DFT results

## Zn2HfO4 (Pbca)
r2SCAN results
net spin moment: 0.00 μB per atom

## TaMnBaO5 (C2/m)
r2SCAN+U results
net spin moment: 0.00 μB per atom

## AgCrGe2 (P21)
r2SCAN results
net spin moment: 0.00 μB per atom

## Ru2CaO4 (Pnma)
r2SCAN results
net spin moment: 0.00 μB per atom

## Sr2LaSi (P21/c)
r2SCAN results
remark: the magnetic order is undecided
net spin moment: 0.14 μB per atom

## Ga4CoCr (P4/mmm)
r2SCAN results
net spin moment: 0.00 μB per atom

## V11Fe6B2 (Cmmm)
r2SCAN results
remark: the magnetic order is undecided
net spin moment: 0.00 μB per atom

## Ru2O6S (P-1)
r2SCAN+rVV10 results
net spin moment: 0.00 μB per atom

## Sr2O4 (P42)
r2SCAN results
net spin moment: 0.00 μB per atom

## PtGe (P213)
r2SCAN results
net spin moment: 0.00 μB per atom

## SnS3 (P1)
r2SCAN+rVV10 results
net spin moment: 0.00 μB per atom

## SnFeBa (P-1)
r2SCAN results
remark: the magnetic order is undecided
net spin moment: 0.89 μB per atom

## LiScCo2Pd2Sn2 (P4mm)
r2SCAN results
remark: the magnetic order is undecided
net spin moment: 0.27 μB per atom

## VRu2O5 (Cmcm)
r2SCAN+U results
net spin moment: 0.00 μB per atom

## Sc3LaSi3 (Cc)
r2SCAN results
remark: the magnetic order is undecided
net spin moment: 0.06 μB per atom

## HfInScS5 (I41/amd)
r2SCAN+rVV10 results
net spin moment: 0.00 μB per atom

## ZrPbS3 (Pnma)
r2SCAN results
net spin moment: 0.00 μB per atom

## GaPdAg3O4 (P31m)
r2SCAN results
remark: the magnetic order is undecided
net spin moment: 0.04 μB per atom

## PdDy2GeO6 (P-4m2)
r2SCAN results
remark: 4f moments left out
net spin moment: 0.00 μB per atom

## Y4Co3MnO14 (R-3m)
r2SCAN+U results
remark: the magnetic order is undecided
net spin moment: 0.18 μB per atom

## CoGaGeO5 (P2/m)
r2SCAN+U results
net spin moment: 0.00 μB per atom

## Mg2SeBr2 (R-3m)
r2SCAN+rVV10 results
net spin moment: 0.00 μB per atom

## AgSbO3 (Pn-3)
r2SCAN results
net spin moment: 0.00 μB per atom

## V2Fe3O8 (Cmc21)
r2SCAN+U results
net spin moment: 0.46 μB per atom